DFT results

## amorphous InGaZnO4, O atom (bonded to 1 In, 2 Ga and 1 Zn; 2.67 Å from the defect) at an O vacancy holding two H (charge +2; as one H on metal and a hydroxyl; the missing O was bonded to 1 In, 1 Ga and 1 Zn; nearest metals Zn at 1.9 Å, Ga at 2.0 Å, In at 2.5 Å, Ga at 2.7 Å and Ga at 3.1 Å)
LAK on r2SCAN geometries results
remark: such values missed their lab check; a learned potential made the glass; the sign means little, as η is near 1
nuclear quadrupole coupling constant C_Q of ¹⁷O: 1.71 MHz